Calculated properties

Within DFT-HSE06, TiMg [#129] (remark: without LO-TO splitting) is found to have a highest phonon wavenumber at q = 0 (without LO–TO splitting) of 300 1/cm.

Within DFT-PBEsol, BaInAs [P3m1] is found to have a bulk elastic modulus of 36 GPa.

Within vdW-DF-cx, Zn2CdGe3As6 [#5] (remark: doubtful: it includes the strain energy of another functional's geometry) is found to have a mixing enthalpy with respect to P-4m2 ZnGeAs2 and P-4m2 CdGeAs2 of 4.663 meV per atom.

Y2HfAs3 [P-3m1] was studied in DFT-HSE06, where its bulk elastic modulus equals 98 GPa.

PbSnSSe [#160] was studied in DFT (LDA), where its average volume per atom equals 25 Å3/atom.

Fe4Co2Al3Si3 [Imm2] was studied in MACE-MPA-0 (machine-learned potential), where its average volume per atom equals 11 Å3/atom.

Cd3ZnS2Te2 [#156] was studied in Stillinger-Weber (force field), where its elastic stiffness constant C44 equals 26.71 GPa, its Poisson's ratio ν_H in the Hill approximation equals 0.281, its polycrystalline longitudinal sound velocity equals 4.093 km/s, its shear sound speed (polycrystalline) equals 2.258 km/s and its elastic Debye temperature θ_D equals 247.4 K.

Within DFT-r2SCAN, BaMgSi [#129] is found to have a formation enthalpy of -0.5 eV atom⁻¹.